Simulation summary

Crystal & Space group & System & Theory & Remark & Result \\
\hline
yttrium monoaluminate & Imma, orthorhombic & zirconium at the yttrium position, 1 in 8 & LDA & doubtful & M_tot per cell 0.099 μB; largest on-site spin moment 0.099 μB \\
Al1 Ga4 In1 Sb6 & P3m1, trigonal & neutral vacant antimony site (site 1 of 6), 36-atom cell & r2SCAN & doubtful & M_tot per cell 0.002 μB; largest on-site spin moment 0.000 μB \\
w-boron nitride & P6₃mc, hexagonal & neutral interstitial nitrogen, 36-atom cell & WC & - & M_tot per cell 1 μB; largest on-site spin moment 0.223 μB \\
C2 Si1 Zr1 & R3m, rhombohedral & nitrogen at the carbon position (next to 1 Si), under +3.6% of biaxial strain in the (0001) plane (on the ordered crystal's own axes), 1 in 14 & mBJ & doubtful & M_tot per cell 0.473 μB; largest on-site spin moment 0.038 μB \\
ordered W₀.₅Mo₀.₅Se₂ & P1̄, triclinic & bismuth at the molybdenum position, 1 in 4 & r2SCAN+rVV10 & doubtful & M_tot per cell 1.002 μB \\
marcasite-type iron diselenide & Pnnm, orthorhombic & arsenic at the selenium position, 1 in 16 & PBE & doubtful: the moment doesn't fit the electron count, so bands are partly filled on this k-mesh & M_tot per cell 0.834 μB; largest on-site spin moment 0.340 μB \\
wulfenite (PbMoO4) & I41/a & Nb substituting for Mo, 1 in 4 & SCAN & doubtful: the moment doesn't fit the electron count, so bands are partly filled on this k-mesh & M_tot per cell 0.691 μB; largest on-site spin moment 0.069 μB \\
Sc2O3 & R-3c & Pb substituting for Sc, 3.57% Pb & PBE & - & M_tot per cell 1 μB; largest on-site spin moment 0.141 μB \\
platinum ditelluride & - & phosphorus at the tellurium position in a sheet, 7.14% P & LDA & doubtful & M_tot per cell 0.500 μB; largest on-site spin moment 0.152 μB \\
Cd3 S2 Se1 & P3m1, trigonal & chlorine at the selenium position (site 2 of 2), 25% Cl & PBEsol & doubtful & M_tot per cell 0.165 μB; largest on-site spin moment 0.037 μB \\
ordered Cd₀.₂₅Mg₀.₇₅O & P4̄m2, tetragonal & copper at the magnesium position (site 2 of 2), 1 in 12 & r2SCAN & - & M_tot per cell 1 μB; largest on-site spin moment 0.663 μB \\
willemite-II trisilicon tetranitride & - & carbon at the nitrogen position, 1 in 16 & mBJ & - & M_tot per cell 1 μB; largest on-site spin moment 0.410 μB \\
C6 Si5 Sn1 & P3m1, trigonal & neutral vacant tin site, 48-atom cell & vdW-DF & doubtful: the moment doesn't fit the electron count, so bands are partly filled on this k-mesh & M_tot per cell 1.112 μB; largest on-site spin moment 0.538 μB \\
ordered MgS₀.₅Se₀.₅ & R3m, rhombohedral & indium at the magnesium position (next to 3 S and 1 Se), 1 in 14 & PBEsol+D3(BJ) & - & M_tot per cell 0.926 μB; largest on-site spin moment 0.294 μB \\
H5As3O10 & P-1 & neutral H vacancy (site 1 of 3), 36-atom cell & r2SCAN+D3(BJ) & - & M_tot per cell 1 μB; largest on-site spin moment 0.687 μB \\
rubidium hexafluorostannate(IV) & P3̄, trigonal & neutral vacant rubidium site, 27-atom cell & PBE+D3 & - & M_tot per cell 1 μB; largest on-site spin moment 0.067 μB \\